DFT results

r2SCAN+rVV10 run on amorphous antimony-selenium (32 at.% Sb and 68 at.% Se) finished: electronic dielectric constant = 9.62, static dielectric constant = 21.0
r2SCAN+rVV10 run on amorphous Sb30Se70 finished: electronic dielectric constant = 9.26, static dielectric constant = 20.5